Computed values

[CCSD(T)//ωB97X-D3(BJ)] gas-phase fragmentation of Si(CF3) into atomic silicon and CF3 (remark: not checked against measurements): bond dissociation energy at 0 K = 2.82 eV
[r2SCAN on r2SCAN+rVV10 geometries] Ta2O5 in non-crystalline form, one H2 molecule, most stable site in a single supercell, center 2.66 Å from the nearest unperturbed host atom, shortest guest–host distance d(H–O) = 2.41 Å (remark: not checked against measurements; a learned potential made the glass): solution energy (from the free gas, negative if bound) = -0.02 eV
[r2SCAN meta-GGA] α-quartz SiO2 (#154), C on the Si site neighboring a vacant O site, in the q = +2 charge state (remark: such values missed their lab check; an unsure alignment): initial-state O 1s binding-energy shift from the perfect crystal (one atom 2.3 Å from the defect's centre) = 1.82 eV, initial-state Si 2p binding-energy shift from the perfect crystal (one atom 2.4 Å from the defect's centre) = 2.35 eV, initial-state O 1s binding-energy shift from the perfect crystal (mean over 2 atoms 2.5 Å from the defect's centre) = 1.88 eV, initial-state O 1s binding-energy shift from the perfect crystal (one atom 2.8 Å from the defect's centre) = 3.70 eV, initial-state O 1s binding-energy shift from the perfect crystal (one atom 3.0 Å from the defect's centre) = 3.77 eV, initial-state O 1s binding-energy shift from the perfect crystal (one atom 3.4 Å from the defect's centre) = 3.57 eV
[HSE06 on r2SCAN+rVV10 geometries] slab model of the orthorhombic Pbcn HfO2 (011) surface (free-standing, 8 cation layers), hkl relative to a 4.9 Å × 5.7 Å × 5.2 Å cell, unpassivated (remark: not checked against measurements; the k-mesh can miss a band edge): ionisation energy (mean of both faces) = 8.21 eV, electron affinity (mean of both faces) = 2.41 eV, calculated band gap (counting any surface states) = 5.80 eV
[PBEsol (partly with r2SCAN force constants) + T-matrix and Boltzmann transport] alpha-Al2O3 (#167), P on the Al site, charge state -2, off-center P, free-carrier scattering neglected, defect concentration 1×10²⁰ cm⁻³ (remark: the same calculation in r2SCAN missed its lab check on dopants that give free carriers; the defect's scattering is probably a little low): lattice thermal conductivity at 300 K (perpendicular to c) = 25.6 W/(m K), lattice thermal conductivity at 300 K (along c) = 25.4 W/(m K)
[r2SCAN+rVV10] clean Mo(110), inhibitor layer of butanoic acid (bound by nPrCOOH → C4H7O* + O* + ½ H2), 1.54 nm² supercell, coverage of 0.7 molecules/nm² (remark: the first product reacted further): mean length of the C-Mo bonds to the surface = 2.26 Å, mean length of the O-Mo bonds to the surface = 2.23 Å, mean Bader charge of a molecule's largest adsorbed fragment = -1.16 e, change in the cell's dipole moment from the uninhibited surface (positive if its positive end points outward) = 0.30 e Å
[r2SCAN meta-GGA] underdense amorphous InGaZnO4 of density 5.24 g/cm³, O atom (bonded to 1 In, 1 Ga and 2 Zn; 2.94 Å from the defect) at an O vacancy (charge 0; the missing O was bonded to 1 In, 1 Ga and 2 Zn; nearest metals Ga at 1.5 Å, In at 1.9 Å, Zn at 2.4 Å, Zn at 2.5 Å and Zn at 3.6 Å) (remark: not checked against measurements; a learned potential made the glass; with the core hole its sign may differ): initial-state O 1s binding-energy shift (relative to its element's mean in the defect-free film) = 0.28 eV, initial-state O 1s binding-energy shift (relative to the same atom without the defect) = 0.23 eV
[r2SCAN+rVV10] clean Ru(0001), reaction RuO4 → RuO3* + O* at a full inhibitor layer of trichloro(propyl)silane (bound by Si(nPr)Cl3 → SiC3H7Cl* + 2 Cl*; 1.3 per nm²), less one molecule per cell,, supercell area of 1.57 nm² (remark: not checked against measurements): reaction energy (from the separated reactants to the adsorbed products) = -5.53 eV
[rev-vdW-DF2] clean Si(111)-2×2 with adatoms, band of the symmetric Si-H stretch of SiH3 bonded to Si (one mode per cell) at the reacting site after the step Si2H6(g) → Si2H5* + H* (at an adatom and the nearest rest atom (bare Si and bare Si)), simulation cell of 1.5 nm² (remark: the product may have lower forms): mean length of the stretching bonds = 1.499 Å
[ωB97M-V/C-PCM//B3LYP-D4] HF-assisted water attack on SiH2(SiH3)–Cl (molecular model of halogen-etched silicon) with Si–Cl bond rupture in aqueous solution, plus 3 explicit H2O, etchant conc. 1 M, proceeding associatively (remark: this method missed its lab check): Gibbs energy of the reactant complex relative to the separated reactants (25 °C) = 29.0 kJ/mol, Gibbs energy of the intermediate relative to the separated reactants (adduct, 25 °C) = 25.1 kJ/mol, Gibbs energy of the second transition state relative to the separated reactants (Si-Cl breaks and H transfer, 25 °C) = 35.3 kJ/mol, Gibbs energy of the product complex relative to the separated reactants (25 °C) = 19.2 kJ/mol
[r2SCAN-D4//ωB97X-D3(BJ)] Sn(OH)⁺ + OH⁻ channel in the electron-impact ion-pair dissociation of gas-phase Sn(OH)2 (remark: not checked against measurements): thermochemical threshold energy at 0 K = 9.23 eV
[HSE06 hybrid DFT] substitutional N on a threefold-coordinated Ge site with three Ge neighbors near the Al2O3/Ge(001) interface, at a depth of 0.3 Å in Ge, measured from interface 1 between its upper (001) face and Al2O3 (remark: one site in one model; this method missed its lab check): isotropic Ge-73 hyperfine coupling of the atom with the most spin (charge state +1) = -49.0 MHz
[HSE06 + a hydrogenic model with r2SCAN's band mass] bixbyite In2O3 (Ia-3), Nb on In's site, on the 24d site with 6 O neighbours at a mean 2.19 Å (remark: less sure for a partly filled d or f shell; the host's gap may be too narrow): transition level above valence band (+2/+1) = 2.51 eV, transition level below conduction band (+2/+1) = 0.10 eV, transition level above valence band (+1/0) = 2.58 eV, transition level below conduction band (+1/0) = 0.03 eV
[BEEF-vdW on rev-vdW-DF2 geometries] clean Cu(111), ordered monolayer of the phosphonic acid C6H7O3P (R-PO(OH)2 → RPO3* + H2, R = phenyl), 1-molecule cell, 3.64 molecules/nm² (remark: not checked against measurements): reaction energy per molecule (from the uncoated surface and the gas, negative if favourable) = -0.12 eV, work function of the uncoated surface = 4.98 eV
[DFT (PBEsol)] NiSi (MnP-type), (110) twin boundary, Mo on Si site, solute coverage of one atom per 0.68 nm² (remark: not checked against measurements; the fracture surfaces are metastable): Rice-Wang change in the work of separation per solute atom (negative if embrittling) (solute at its most stable site on either fracture surface) = -0.33 eV
[r2SCAN+rVV10] ZrO2 (polar orthorhombic, No. 29) doped with Lu and Nb on 3.12% and 3.12% of the cation sites respectively, zero external stress, random alloy modelled by one Zr30LuNbO64 SQS (remark: not checked against measurements): Hill bulk modulus = 208 GPa, Hill shear modulus = 108 GPa
[r2SCAN with HSE06 band edges] Dy2O3 (#206), Al on the Dy site, Wyckoff site 8a, coordination number 6 with O ligands, mean distance 2.28 Å, each chemical potential equal to the energy per atom of the pure element (remark: the guest's 4f shell is frozen; not checked against measurements): formation energy with Fermi level in mid gap = 2.69 eV, most stable charge with Fermi level in mid gap = 0.00 e
[rev-vdW-DF2//r2SCAN+rVV10] clean Si(001)-(2×1) under +1.5% biaxial strain, reaction Ga (adatom) + Si (top layer) → Ga (top layer) + Si (adatom) (an adatom's exchange into the top layer), surface supercell of 2.44 nm² (remark: not checked against measurements; a bare dimer is flat rather than buckled in some state; on this stretched face a flat dimer may be lower): reaction energy = 0.54 eV, reaction energy (to the product, at the best site found) = 0.19 eV
[PBE0-D3(BJ)//ωB97X-D3(BJ)] gas-phase dissociative electron attachment e⁻ + BCl2(NEtMe) → BCl2 + NEtMe⁻ (remark: not checked against measurements): thermochemical threshold energy at 0 K = 4.67 eV
[HSE06 ΔSCF on r2SCAN+rVV10 geometries] amorphous Si3N4 with 4.3 NH2 and 4.3 NH per nm², Zr atom (bonded to 4 Cl, and to 2 N of the surface) of intact adsorbed ZrCl4, coverage 0.86 per nm² (remark: not checked against measurements; one small patch, and a learned potential made the glass; the surface is metastable, as it has a lower form; less sure, as electrons probably drifted into a level that the hole pulls down; less sure for a transition metal in a compound): core-level Zr 3d5/2 binding-energy shift (relative to Zr bonded to 4 Cl in gaseous ZrCl4) = -3.07 eV
[r2SCAN+rVV10 with HSE06 band edges] zinc-blende GaSb (#216), Al on the Ga site, Δμ_i = 0 for all elements, relative to the elemental phases (remark: an unsure finite-size correction; not checked against measurements): formation energy with Fermi level in mid gap = -0.03 eV, most stable charge with Fermi level in mid gap = 0.00 e
[PBE0-D3(BJ)//ωB97X-D3(BJ)] gas-phase ion-pair formation e⁻ + GaMe2(GeH3) → GaMe(GeH3)⁺ + CH3⁻ + e⁻ (remark: not checked against measurements): thermochemical threshold energy at 0 K = 9.17 eV
[r2SCAN meta-GGA] AlNi (#221), Na diffusing by the vacancy mechanism, on the Al sublattice, in a pair with one Al vacancy: Bader charge of Na (at the transition state) = 0.74 e, magnetic moment of Na (at the transition state) = 0.0 μB, relaxation volume (at the transition state) = 5.7 Å³, shortest Na-Ni distance (at the transition state) = 2.54 Å, shortest Na-Al distance (at the transition state) = 2.83 Å
[LAK + defect scattering theory] Al2Cu (#140), native Cu interstitial (remark: not checked against measurements): residual resistivity in the dilute limit (averaged over directions) = 4.14 μΩ cm per at.%
[LDA + Landauer transport] Co_Al at the Σ5(310)[001] STGB in RuAl (CsCl structure), solute coverage 3.55 atoms/nm² (remark: the same calculation in r2SCAN missed its lab check on pure metals' clean boundaries; what a magnetic solute adds depends strongly on the functional; may not be converged): specific resistance added to the clean boundary's = 0.070 fΩ m², specific resistance = 2.29 fΩ m², mean electron reflection probability = 75.1 %, Landauer conductance per area = 0.3273 ×10¹⁵ S/m²
[DFT (PBEsol)] hcp Ru(0001) / ~15 Å melt-quenched TiN / hcp Ru(0001) junction, lowest-energy structure of 3 small-cell samples, stack written from bottom to top, close-packed directions parallel (remark: the same calculation in r2SCAN missed its lab check; a learned potential made the glass): rigid work of separation (at the weakest rigid cut) = 3.61 J/m², relaxed work of separation (at the weakest rigid cut) = 2.35 J/m², rigid work of separation (between the lower Ru and the TiN) = 4.86 J/m², rigid work of separation (between the TiN and the upper Ru) = 4.49 J/m²
[r2SCAN meta-GGA] Nb2N (#162), Cu diffusing by the vacancy mechanism, on the Nb sublattice, in a pair with one Nb vacancy (remark: not checked against measurements): solute-vacancy binding energy (positive if they attract) = 0.15 eV
[r2SCAN+rVV10] β-Ga2O3(010) slab with a fluorinated surface holding 11.6 F per nm², ligand transfer F* + Al(C2H5)3 → C2H5* + AlF(C2H5)2, which hands C2H5 to a top Ga atom (originally bonded to 3 F and 2 O), cell area 1.37 nm² (remark: not checked against measurements; the surface is metastable, as it has a lower form): reaction energy (from the separated reactants to the separated products) = -1.22 eV, reaction energy (from the separated reactants to the adsorbed products, before desorption) = -3.17 eV, desorption energy of the gaseous product = 1.95 eV
[r2SCAN ΔSCF on HSE06 geometries] SiO2 on polar-face GaN, Ga atom (bonded to 1 H at 1.78 Å and 4 N at 1.98 to 2.02 Å; bonded to the added H; 4.0 Å into the GaN from the interface at the N face (000-1) of GaN) at interstitial H (charge -1; 4.6 Å into the GaN from the interface at the N face (000-1) of GaN) in a stack (remark: atoms' shifts narrowly missed their lab check; one small model of the interface): core-level Ga 2p binding-energy shift (relative to the mean line inside the GaN without the defect) = -0.61 eV
[r2SCAN+rVV10//rev-vdW-DF2] CoO(EtCp) adsorbed on Co(0001) (remark: the same calculation in rev-vdW-DF2 missed its lab check): formation energy (against Co(s), CH4(g), H2O(g) and H2(g)) = 6.43 eV
[r2SCAN+rVV10] polar orthorhombic (Pca21) Hf0.5Zr0.5O2 with Al on 12.5% of the cation sites, Ge on 6.25% of the cation sites and compensating vacancies on 3.12% of the O sites, stress-free, one quasi-random Hf13Zr13Al4Ge2O62 cell, single domain, axis 1 the long one and 3 along the polarization as counted from fluorite (remark: the polar phase is strongly distorted): clamped-ion piezoelectric constant e33 = 0.39 C/m², internal-strain part of the piezoelectric constant e33 = -2.10 C/m², clamped-ion elastic constant C33 = 426 GPa
[r2SCAN+rVV10] tetragonal P42/nmc HfO2 with Sc substituting 6.25% of the cation sites and charge-compensating vacancies on 1.56% of the O sites, epitaxial constraint: polar phase (111), biaxial strain -2%, orientation of lowest energy for this phase, 1 SQS, Hf30Sc2O63 (remark: the tetragonal cell is distorted, and is tetragonal only on average): mean Bader charge of Sc = 2.13 e, mean Bader charge of Hf = 2.73 e, mean Bader charge of O = -1.37 e